Simulation summary

According to DD-RSH-CAM, Hf<sub>2</sub>TiS<sub>6</sub> [P-3m1, no. 164] has a calculated lowest direct band-gap energy E<sub>dir</sub> of 1.754 eV.
According to r2SCAN+rVV10, Sc<sub>3</sub>AlN<sub>4</sub> [Pm-3m, no. 221] (-0.75% uniaxial strain along [001]) has a calculated lowest direct band-gap energy E<sub>dir</sub> of 0.737 eV.
At the mTASK level, In<sub>3</sub>AlAs<sub>4</sub> [Amm2, no. 38] shows a calculated lowest direct band-gap energy E<sub>dir</sub> of 1.257 eV.
According to B3PW91, Ba2SrPbSe4 [P2/m] (+1.5% biaxial strain in the (001) plane) has a calculated lowest direct band-gap energy E<sub>dir</sub> of 3.329 eV.
According to PBE0+SOC, Cd7S2Te5 [R3m] has a calculated lowest direct band-gap energy E<sub>dir</sub> of 1.278 eV.
According to rVV10, W<sub>3</sub>MoS<sub>3</sub>Se<sub>5</sub> [P3m1, no. 156] (+1% biaxial strain in the (0001) plane) has a calculated lowest direct band-gap energy E<sub>dir</sub> of 0.649 eV.
At the rMS-RPBEl level, KAgC<sub>2</sub> [P4/mmm, no. 123] (-2.25% biaxial strain in the (110) plane, other dimensions held) shows a calculated lowest direct band-gap energy E<sub>dir</sub> of 2.694 eV.
According to DD-r2SCANH, B3N2As [I-4m2] has a calculated lowest direct band-gap energy E<sub>dir</sub> of 2.097 eV.
According to TASK, MgCd<sub>4</sub>Te<sub>5</sub> [I-4m2, no. 119] (-3% biaxial strain in the (001) plane, other dimensions held) has a calculated lowest direct band-gap energy E<sub>dir</sub> of 2.420 eV.
At the PBE0 level, GeSiO<sub>4</sub> [I-4, no. 82] shows a calculated lowest direct band-gap energy E<sub>dir</sub> of 7.595 eV.
At the HSE level, Hf<sub>3</sub>SnO<sub>8</sub> [P2, no. 3] shows a calculated lowest direct band-gap energy E<sub>dir</sub> of 5.630 eV.
At the HSE level, magnesium metasilicate [C2/m, no. 12] (+0.8% biaxial strain in the (001) plane) shows a calculated lowest direct band-gap energy E<sub>dir</sub> of 6.739 eV. When unstrained MgSiO3 (enstatite, Pbca) is measured, the band gap is 8.8 eV (300 K, normal-incidence specular reflectance).
According to LDA (VWN), tungsten diselenide [P6<sub>3</sub>mc, no. 186] has a calculated lowest direct band-gap energy E<sub>dir</sub> of 1.523 eV. Measurements on WSe2 (2H, P63/mmc) find a smallest direct gap of 1.73 eV.
According to GGA-PBEsol, SnSiO<sub>4</sub> [I-4, no. 82] (at 5 GPa) has a calculated lowest direct band-gap energy E<sub>dir</sub> of 3.323 eV.
According to rSCAN, zinc-blende ZnS [F-43m] (-3% uniaxial strain along [001], other dimensions held) has a calculated lowest direct band-gap energy E<sub>dir</sub> of 2.703 eV. In experiments on unstrained ZnS (cubic, F-43m), the band gap is 3.8 eV (single crystal).
According to DSH, AgCd<sub>2</sub>AlSe<sub>4</sub> [I-4, no. 82] (at 2 GPa) has a calculated lowest direct band-gap energy E<sub>dir</sub> of 2.283 eV.